Calculated properties

Compound, Symmetry, Case, Method, Result
VCoSi, P6_3mc, "(11-20) slab, 3.9 Å film", optB88-vdW, density of electronic states g(E) within roughly 0.2 eV on either side of the Fermi level 0.969 states/eV per atom
HfZrGe2, Pmc2_1, "(0 1 0) slab, 5.3 Å film", r2SCAN meta-GGA, density of electronic states g(E) within roughly 0.2 eV on either side of the Fermi level 1.085 states/eV per atom
Fe3Ni, R-3m, "(0001) slab, 4.8 Å film", DFT-LDA, density of electronic states g(E) within roughly 0.2 eV on either side of the Fermi level 1.090 states/eV per atom; spin polarization near the Fermi level -61.44 %; maximum spin magnetic moment on a single atom 2.969 μ_B
Ti2Sn, -, "(10-10) thin film, about 8 Å thick, with Pb for the outermost Sn", r2SCAN meta-GGA, density of electronic states g(E) within roughly 0.2 eV on either side of the Fermi level 1.018 states/eV per atom